Simulation summary

Calculations on monoclinic ordered Zr0.25Ti0.75O2 (P2, no. 3) (at 5 gigapascals) with DFT-PBEsol yield a lowest optical phonon at the zone centre (negative if imaginary) of 111.7 cm⁻¹. Calculations on Ti2CoAl (P4/mmm) with EAM (force field) (remark: doubtful: it relaxed to a cell whose proportions differ from the given one's by over 8%) yield a lowest optical phonon at the zone centre (negative if imaginary) of 166.5 cm⁻¹. Calculations on orthorhombic InGaNSb (Pmm2, no. 25) with PBE+D3(BJ) yield a lowest optical phonon at the zone centre (negative if imaginary) of 55.34 cm⁻¹. With MACE-MPA-0 (machine-learned potential), we obtain for La4Y2O9 (R3) (-1% biaxial strain in the (0001) plane) a lowest optical phonon at the zone centre (negative if imaginary) of 82.18 cm⁻¹. Calculations on tetragonal SnSi2 (I-4m2, no. 119) with DFT-r2SCAN yield a lowest optical phonon at the zone centre (negative if imaginary) of 70.39 cm⁻¹. Calculations on Sc2InAlN4 (R-3m) (+1% uniaxial strain along [0001]) with DFT-PBEsol yield a lowest optical phonon at the zone centre (negative if imaginary) of 115.3 cm⁻¹, a mean electronic relative permittivity of 8.554 and a long-wavelength refractive index (mean over directions) of 2.925. Calculations on monoclinic ScGaO3 (Cm, no. 8) (fixed InGaO3 cell) with DFT-PBE yield a lowest optical phonon at the zone centre (negative if imaginary) of 86.57 cm⁻¹. Calculations on tetragonal Ga2PN (P-4m2, no. 115) with DFT (LDA) yield a lowest optical phonon at the zone centre (negative if imaginary) of 129.2 cm⁻¹. With SevenNet-l3i5+D3(BJ) (machine-learned potential), we obtain for Bi8Se9 (R-3m) a lowest optical phonon at the zone centre (negative if imaginary) of 15.16 cm⁻¹. Calculations on a nanosheet of SnBiSbTe4 (biaxial in-plane strain ε = -1.5%) with DFT-PBEsol yield a lowest optical phonon at the zone centre (negative if imaginary) of 30.55 cm⁻¹. With SevenNet-l3i5 (machine-learned potential), we obtain for YSc4GaN6 (C2) a lowest optical phonon at the zone centre (negative if imaginary) of 70.02 cm⁻¹. With PET-OMat-S (machine-learned potential), we obtain for cubic Sr2FeOsO6 (Fm-3m, no. 225) a lowest optical phonon at the zone centre (negative if imaginary) of -101.2 cm⁻¹. Calculations on hexagonal WC (P-6m2, no. 187) (-1% equibiaxial strain in (0001)) with DFT-PBE yield a lowest optical phonon at the zone centre (negative if imaginary) of 574.9 cm⁻¹. Calculations on monoclinic Ag2CeYSe4 (C2/m, no. 12) with MACE-MPA-0 (machine-learned potential) yield a lowest optical phonon at the zone centre (negative if imaginary) of 27.50 cm⁻¹. Calculations on rhombohedral NiZnTe2 (R3m, no. 160) with MACE-MPA-0 (machine-learned potential) yield a lowest optical phonon at the zone centre (negative if imaginary) of 48.00 cm⁻¹. With PET-OMat-S (machine-learned potential), we obtain for a nanosheet of InSe a lowest optical phonon at the zone centre (negative if imaginary) of 31.17 cm⁻¹. Calculations on tetragonal ZrTiCo2As2 (P-4m2, no. 115) with DFT-PBEsol yield a lowest optical phonon at the zone centre (negative if imaginary) of 141.8 cm⁻¹, a mean electronic relative permittivity of 18.73 and a long-wavelength refractive index (mean over directions) of 4.328. Calculations on CaAgAs (P-62m) (+1.6% biaxial strain in the (0001) plane) with DFT-PBE yield a lowest optical phonon at the zone centre (negative if imaginary) of 64.90 cm⁻¹. Calculations on a sheet of Ga2SeS with SCAN yield a lowest optical phonon at the zone centre (negative if imaginary) of 65.61 cm⁻¹. With GFN1-xTB (tight binding), we obtain for hexagonal AgCl (P63mc, no. 186) a lowest optical phonon at the zone centre (negative if imaginary) of 30.25 cm⁻¹. Calculations on trigonal Al3N2P (P3m1, no. 156) with PET-OMat-S (machine-learned potential) yield a lowest optical phonon at the zone centre (negative if imaginary) of 103.7 cm⁻¹. With DFT-PBEsol, we obtain for cubic Sr2HfSiO6 (Fm-3m, no. 225) a lowest optical phonon at the zone centre (negative if imaginary) of 69.42 cm⁻¹, a mean electronic relative permittivity of 4.284, a long-wavelength refractive index (mean over directions) of 2.070 and a birefringence (extraordinary less ordinary index) of 0.000. With SevenNet-0 (machine-learned potential), we obtain for tetragonal Hf2ZrNbO8 (P-42m, no. 111) a lowest optical phonon at the zone centre (negative if imaginary) of 42.83 cm⁻¹. Calculations on trigonal Ga2AlP2As (P3m1, no. 156) with DFT-PBE yield a lowest optical phonon at the zone centre (negative if imaginary) of 69.61 cm⁻¹.